Task: estimate the MS1 result for CuHf2Bi3 (space group P-4m2).
Answer: density of electronic states g(E) within roughly 0.4 eV on either side of the Fermi level 0.568 states/eV per atom

Task: estimate the HSE result for La substituting for Hf in HfSnO4 (space group Pmn21) (1 in 4) (remark: doubtful).
Answer: total spin moment per cell 0.500 μB and maximum site-projected spin moment 0.106 μB

Task: estimate the MVS result for a neutral missing Ta atom (V_Ta) in Ta2NbRu (space group Fm-3m, #225) (supercell size: 32 atoms).
Answer: density of electronic states g(E) within roughly 0.4 eV on either side of the Fermi level 0.732 states/eV per atom

Q: What does HSE give for ScAgCrWO8 (space group I-4m2, #119)?
A: The unit-cell parameter a is 7.171 Å, the lattice constant c is 6.232 Å, the theoretical density is 5.353 g/cm^3, the mean nearest-neighbor separation is 1.809 Å, the average distance between Cr and its 4 nearest neighbours is 1.640 Å and the average distance between W and its 4 nearest neighbours is 1.779 Å.